DFT results

Compound  Symmetry  System  Functional  Remark  Result
InGa3  P4mm  Sn substituting for In, 1 in 8  DFT (PBEsol)  -  substitutional energy -0.1 eV
(11-20) hexagonal AuV4C2S surface  P-6m2  4.5 Å thick layer  DFT (PBEsol)  -  surface energy σ 2.4 J m⁻²
tetragonal Ga2InZr2  P4/mbm  -  SOGGA11  -  DOS near EF (about ±0.4 eV) 0.529 states/eV per atom
Co4Al2SiGe3  Cm  -  PET-OMat-S (machine-learned potential)  -  VRH shear modulus G 70.29 GPa; Hill Young's modulus EH 182.0 GPa; highest Γ-point phonon frequency of the simulation cell 385.9 cm^-1; mixing enthalpy with respect to P-3m1 Co2AlSi2 and P-3m1 Co2AlGe2 6.998 meV/atom; Poisson's ratio (Hill) 0.294; longitudinal sound velocity vl (polycrystalline) 6.022 km/s
ZrTiMoCu  F-43m  neutral Ti-on-Mo antisite, 32-atom cell, from the pure elements  SevenNet-0 (machine-learned potential)  -  defect formation enthalpy ΔHf 0.5 eV
Au2SeCl2  P-1  -  DFT (PBEsol)  without LO-TO splitting  highest phonon wavenumber at q = 0 (without LO–TO splitting) 289 cm^-1
tetragonal PbSn3Zn2Rh8Fe2  I4/mmm  -  r2SCAN meta-GGA  -  net spin moment 0.5 Bohr magnetons per atom
orthorhombic Ga2InCa5  Fmmm  -  DFT-LDA  -  DOS near EF (about ±0.4 eV) 0.838 states/eV per atom
(010) monoclinic MnCaF6 surface  C2/m  8.6 Å thick layer  HSE06 hybrid DFT  -  ionization potential (IP) 9.6 eV
(001) orthorhombic TaTiB3 surface  Cmcm  7.7 Å thick layer  HSE03  -  DOS near EF (about ±0.2 eV) 0.320 states/eV per atom
monoclinic InSc4Y2N7  C2/m  neutral point defect V_Y, 42-atom simulation cell, with respect to the elemental phases  MACE-MPA-0 (machine-learned potential)  -  defect formation enthalpy ΔHf 6.5 eV
rhombohedral Ga2CaB2O7  R-3c  -  r2SCAN meta-GGA  -  density ρ 3.137 g/cc; average nearest-neighbor distance ⟨dNN⟩ 1.551 Å; unit-cell edge length a 4.887 Å; c lattice constant 48.08 Å; average distance between Ga and its 4 nearest neighbours 1.838 Å
monoclinic ordered Cu2ZnSiS3Te0.5Se0.5  Pm  -  vdW-DF  doubtful: it includes the strain energy of another functional's geometry  mixing enthalpy with respect to Cc Cu2ZnSiS3Te and Cc Cu2ZnSiS3Se 0.089 meV/atom
(0001) rhombohedral ordered W0.6Mo0.4 surface  R-3m  13.6 Å thick layer  r2SCAN meta-GGA  -  DOS near EF (about ±0.2 eV) 0.562 states/eV per atom
Fe3CoNi12  P4/mmm  -  EAM (force field)  -  VRH shear modulus G 72.53 GPa; Hill Young's modulus EH 189.7 GPa; c11 211.5 GPa; c12 141.1 GPa; c13 141.4 GPa; c33 210.8 GPa
chalcopyrite CuBSe2  -  point defect In_Cu, 1 out of 10  r2SCAN meta-GGA  -  unit-cell edge length a 5.401 Å; c lattice constant 9.583 Å; mean dopant–neighbour distance over the 4 closest atoms 2.825 Å; atomic volume change ΔΩ/Ω0 3.399 %
(11-20) trigonal Cu2Ag surface  P-3m1  4.0 Å thick layer  DFT-LDA  doubtful: the k-mesh, or the interpolation on it, may be too coarse  DOS near EF (about ±0.2 eV) 0.291 states/eV per atom
Co2PtCu2  Immm  (110) surface, 4.2 Å film  HSE06 hybrid DFT  doubtful: it includes the strain energy of another functional's geometry  surface energy σ 1.3 J m⁻²
(010) orthorhombic SrN6 surface  Fddd  14.4 Å thick layer  HSE06 hybrid DFT  -  calculated minimum vertical band gap 4.887 eV
(10-10) hexagonal Al3CuAu2Hf3 surface  P-62m  17.5 Å thick layer  r2SCAN meta-GGA  -  average nearest-neighbor distance ⟨dNN⟩ 2.628 Å; distance between the top and bottom atomic planes of the slab 15.91 Å; minimum distance between any two atoms 2.525 Å
Ba3Mg2  P4/mmm  -  HSE03  -  DOS near EF (about ±0.2 eV) 0.913 states/eV per atom
(001) cubic GaPtBa surface  P213  13.6 Å thick layer  DFT (PBEsol)  -  WF 3.0 eV
rhombohedral Al3GaCo3  R-3m  neutral point defect V_Co, 28-atom simulation cell, with respect to the elemental phases  DFT (PBEsol)  -  defect formation enthalpy ΔHf 0.7 eV
chalcopyrite CdSiAs2  I-42d  Ag substituting for Si, 1 in 8  HSE06 hybrid DFT  doubtful: it includes the strain energy of another functional's geometry  substitutional energy 2.9 eV
ZnAlPS  -  (11-20) film, about 13 Å thick (on the ordered crystal's own axes), with Sb for the outermost P  TASK  -  E_vac − E_CBM 3.4 eV
monoclinic Ga2In5As3Sb4  Cm  point defect Ge_Ga (next to 1 As and 3 Sb), 1 out of 6  r2SCAN meta-GGA  -  unit-cell edge length a 7.683 Å; length of lattice vector b 4.438 Å; c lattice constant 25.39 Å; mean dopant–neighbour distance over the 4 closest atoms 2.670 Å; atomic volume change ΔΩ/Ω0 0.609 %
orthorhombic ordered W0.5Mo0.5  Cmme  -  DFT (PBEsol)  -  DOS near EF (about ±0.2 eV) 0.546 states/eV per atom; Fermi-surface average of vF 7.132 10⁵ m/s
(110) half-Heusler PdZrGe surface  -  8.6 Å thick layer  DFT (PBEsol)  -  ionization potential (IP) 3.9 eV
orthorhombic YSI  Pmmn  -  rVV10  -  hole eff. mass (directional harmonic avg.) 0.896 m_e
LiErS2  R-3m  (11-20) surface, 3.9 Å film  PBEsol+SOC  -  maximum spin magnetic moment on a single atom 2.603 μB; maximum on-site orbital magnetic moment (absolute value) 3.232 μB
Nb4ReMo  P2/m  -  r2SCAN meta-GGA  -  unit-cell edge length a 4.552 Å; length of lattice vector b 4.555 Å; c lattice constant 5.400 Å; density ρ 10.69 g/cc; average nearest-neighbor distance ⟨dNN⟩ 2.767 Å; average distance between Re and its 8 nearest neighbours 2.768 Å
CdZn5Te6  Cm  Li substituting for Zn (site 4 of 5), 20% Li  r2SCAN meta-GGA  -  calculated largest energy gap near the Fermi level 1.628 eV; calculated energy of the lowest unoccupied state relative to the highest occupied state 0.000 eV